Computed values

According to PBEsol, Hf₀.₅Zr₀.₅O₂ in the tetragonal P42/nmc phase with 6.25% strontium and 12.5% tantalum substitution on the cation sublattice (zero stress, one Hf₁₃Zr₁₃Ta₄Sr₂O₆₄ special quasirandom structure (SQS)) (remark: not checked against measurements; the tetragonal cell is distorted, and is tetragonal only on average) has a shortest pseudocubic lattice parameter of 5.099 Å, a middle pseudocubic lattice parameter of 5.116 Å and a longest cell edge in the pseudocubic setting of 5.144 Å. At the PBEsol on r2SCAN geometries level, substitutional vanadium on the Mo site in orthorhombic molybdenum carbide (Mo₂C) in Pbcn (remark: not checked against measurements) shows a defect formation energy of dissolved V, chemical potentials fixed by bulk V and bulk Mo of -0.64 eV. At the PBEsol level, the band of the O-H stretch of hydrogen-bonded OH bonded to Hf (one mode per cell) at the reacting site after the step O-Hf(C5H5)(NMe2)(OH)* + H2O → O-Hf(C5H5)(OH)2* + HNMe2 (earlier: HfCp(NMe2)3 binds at O-H and loses NMe2 as HNMe2, then H2O replaces the grafted group's NMe2 with OH, releasing HNMe2) on α-cristobalite SiO₂(101) surface with 4.9 single silanol groups per nm² (cell covering 1.6 square nanometres) (remark: the product may have lower forms) shows an average length of the bonds undergoing the stretching vibration of 0.987 Å. At the HSE06 on r2SCAN geometries level, an O atom (bonded to 4 In; 3.87 Å from the defect) at interstitial H (charge -1; as a hydroxyl; nearest metals In at 2.5 Å, In at 2.7 Å, In at 2.8 Å, In at 2.9 Å and In at 2.9 Å) in In₂O₃ with an amorphous structure (remark: such values missed their lab check; a learned potential made the glass; it may ionize in a larger cell; metals trap two of the electrons, and in HSE06 such forms are almost never as stable as charge +1; includes a lasting rearrangement of the glass) shows a nuclear quadrupole coupling constant C_Q of ¹⁷O of -1.95 MHz.